Within DFT (r2SCAN), the complex formed by an interstitial H atom and an interstitial O atom in diamond cubic silicon (Fd-3m, no. 227) (μ_tot(q = +1) = 0 μB, μ_tot(q = 0) = 1 μB) (remark: one charge is never the lowest (negative U); such energies were too low in their lab check) is found to have a vertical emission energy if radiative (electron capture at charge +1) of 0.10 eV, a vertical photoionization energy (electron release from charge 0) of 0.19 eV, a vertical emission energy if radiative (hole capture at charge 0) of 0.58 eV and a vertical photoionization energy (hole release from charge +1) of 0.67 eV.

Within HISS, an Ag atom occupying a Hf lattice site in m-hafnium oxide (μ_tot(q = +1) = 0 μB, μ_tot(q = 0) = 1 μB) (remark: one charge is never the lowest (negative U); such values missed their lab check) is found to have a vertical emission energy if radiative (electron capture at charge +1) of 3.04 eV.

Within DFT (r2SCAN), an interstitial Au atom in quartz (silica) (P3_221, no. 154) (M_tot = 1 μ_B at q = 0, M_tot = 0 μ_B at q = -1, metastable state at q = -1) (remark: one charge is never the lowest (negative U); such energies were too low in their lab check) is found to have a vertical emission energy if radiative (electron capture at charge 0) of 1.38 eV, a vertical photoionization energy (electron release from charge -1) of 3.80 eV, a vertical emission energy if radiative (hole capture at charge -1) of 2.80 eV and a vertical photoionization energy (hole release from charge 0) of 5.22 eV.

Within HISS, a vacancy on the Al sublattice in α-alumina (μ_tot(q = 0) = 3 μB, μ_tot(q = -1) = 2 μB) (remark: the spin is unsure; such values missed their lab check) is found to have a vertical emission energy if radiative (electron capture at charge 0) of 5.88 eV, a vertical photoionization energy (electron release from charge -1) of 8.96 eV, a vertical emission energy if radiative (hole capture at charge -1) of 0.49 eV and a vertical photoionization energy (hole release from charge 0) of 3.57 eV.

Cd on Si's site in beta-Si3N4 (P63/m) (net spin 2 μB at charge 0 and 1 μB at charge -1) was studied in DFT (r2SCAN) (remark: the spin is unsure; such energies were too low in their lab check), where its vertical emission energy if radiative (electron capture at charge 0) equals 4.27 eV and its vertical photoionization energy (hole release from charge 0) equals 0.72 eV.

Within hybrid DFT (HSE06), a Hg atom occupying a Zr lattice site in baddeleyite (zirconia) (M_tot = 0 μ_B at q = 0, M_tot = 1 μ_B at q = -1, metastable state at q = 0) (remark: a lower electronic state was found; one charge is never the lowest (negative U); such energies were too low in their lab check) is found to have a vertical emission energy if radiative (electron capture at charge 0) of 3.18 eV.

Within DFT (r2SCAN), an interstitial Fe atom in 4H-silicon carbide (μ_tot(q = 0) = 2 μB, μ_tot(q = -1) = 1 μB) (remark: such energies were too low in their lab check) is found to have a vertical emission energy if radiative (electron capture at charge 0) of 0.21 eV, a vertical photoionization energy (electron release from charge -1) of 0.97 eV, a vertical emission energy if radiative (hole capture at charge -1) of 1.63 eV and a vertical photoionization energy (hole release from charge 0) of 2.40 eV.

A vacancy on the O sublattice in β-gallium oxide (C2/m, no. 12) (O site with 3 Ga ligands, mean bond length 1.87 Å, net spin moment 1 μB when the charge is +1 and 0 μB when it is 0, metastable geometry at charge +1) was studied in DD-r2SCAN (remark: one charge is never the lowest (negative U); the host also self-traps holes; such values missed their lab check), where its vertical emission energy if radiative (hole capture at charge 0) equals 1.44 eV and its vertical photoionization energy (hole release from charge +1) equals 4.30 eV.

Within hybrid DFT (HSE06), a N interstitial in wurtzite gallium nitride (μ_tot(q = +2) = 1 μB, μ_tot(q = +1) = 2 μB) (remark: such energies were too low in their lab check) is found to have a vertical emission energy if radiative (electron capture at charge +2) of 1.77 eV and a vertical photoionization energy (hole release from charge +2) of 1.45 eV.